First-principles data

* 2H-tungsten disulfide (space group P63/mmc), C_i: DD-RSH-CAM distance between C and its nearest neighbor S in the 0 charge state 1.64 angstrom, distance between C and its nearest neighbor S in the -2 charge state 1.68 angstrom